Calculated properties

SbTe (space group Fm3̄m, No. 225) by r2SCAN+rVV10 => elastic shear modulus 13 GPa, E-modulus 36 GPa
InSbTe₃ (space group Pnma, No. 62) by r2SCAN+rVV10 => elastic shear modulus 9 GPa, E-modulus 24 GPa
Mg7NiMo16O32 (space group C2) by r2SCAN+U => elastic shear modulus 35 GPa, E-modulus 98 GPa
Na₅YO₄ (space group Pbca, No. 61) by r2SCAN => elastic shear modulus 26 GPa, E-modulus 66 GPa
SrLa8Hf15Ir16 (space group P-4m2) by PBEsol => elastic shear modulus 29 GPa, E-modulus 81 GPa
HoTcAl (space group Imma, No. 74) by r2SCAN => elastic shear modulus 59 GPa, E-modulus 153 GPa
AlAsO₃ (space group R3̄, No. 148) by r2SCAN+rVV10 => elastic shear modulus 38 GPa, E-modulus 92 GPa
Sr2CoN2 (space group I4/mmm) by r2SCAN => elastic shear modulus 42 GPa, E-modulus 106 GPa
CaAlSiH (space group P3m1) by r2SCAN => elastic shear modulus 43 GPa, E-modulus 103 GPa
Li₂PtO₂ (space group Immm, No. 71) by r2SCAN => elastic shear modulus 48 GPa, E-modulus 124 GPa
Ta₂V₃Mn (space group R3̄m, No. 166) by r2SCAN => elastic shear modulus 100 GPa, E-modulus 261 GPa
LiSr₂Nb₃O₁₀ (space group I4̄m2, No. 119) by r2SCAN => elastic shear modulus 59 GPa, E-modulus 144 GPa
SrAg2SiS4 (space group I222) by r2SCAN => elastic shear modulus 20 GPa, E-modulus 52 GPa
VSCl (space group Pmmn) by r2SCAN+D4 => elastic shear modulus 25 GPa, E-modulus 59 GPa
TmBi₂O₄Br (space group P4/mmm, No. 123) by r2SCAN => elastic shear modulus 44 GPa, E-modulus 111 GPa
CaBi₂Ta₂O₉ (space group Cmc2₁, No. 36) by r2SCAN => elastic shear modulus 67 GPa, E-modulus 159 GPa
ZrTi₇N₈ (space group Fm3̄m, No. 225) by r2SCAN => elastic shear modulus 189 GPa, E-modulus 465 GPa
RuPt₇ (space group Fm3̄m, No. 225) by r2SCAN => elastic shear modulus 70 GPa, E-modulus 193 GPa
Pd7MoSe16 (space group R-3) by r2SCAN+rVV10 => elastic shear modulus 28 GPa, E-modulus 78 GPa
Hf₃Te₄ (space group P6₃/m, No. 176) by r2SCAN+rVV10 => elastic shear modulus 33 GPa, E-modulus 83 GPa
Cu₈Al₁₅SbO₃₂ (space group C2/m, No. 12) by r2SCAN+U => elastic shear modulus 84 GPa, E-modulus 219 GPa
TaNi (space group R3̄m, No. 166) by r2SCAN => elastic shear modulus 108 GPa, E-modulus 281 GPa
SrCeN₂ (space group R3̄m, No. 166) by r2SCAN+rVV10 => elastic shear modulus 66 GPa, E-modulus 169 GPa
Ca2Zn3Ge (space group Pmc21) by r2SCAN+rVV10 => elastic shear modulus 40 GPa, E-modulus 97 GPa
Sc3RhO6 (space group Ia-3) by r2SCAN => elastic shear modulus 74 GPa, E-modulus 198 GPa
AuSc₇B₂₄O₄₈ (space group C2, No. 5) by r2SCAN => elastic shear modulus 30 GPa, E-modulus 79 GPa
ZrGe₂O₆ (space group Pbcn, No. 60) by r2SCAN+rVV10 => elastic shear modulus 123 GPa, E-modulus 313 GPa
MgNi₃P₂ (space group C2/m, No. 12) by PBEsol => elastic shear modulus 64 GPa, E-modulus 169 GPa
CuAl₂S₄ (space group Fd3̄m, No. 227) by r2SCAN => elastic shear modulus 34 GPa, E-modulus 91 GPa
Ti₃VN₄ (space group Pm3̄m, No. 221) by r2SCAN => elastic shear modulus 202 GPa, E-modulus 492 GPa
rhombohedral LaOF by r2SCAN => elastic shear modulus 54 GPa, E-modulus 140 GPa
CrO2 (space group Pnma) by r2SCAN => elastic shear modulus 67 GPa, E-modulus 172 GPa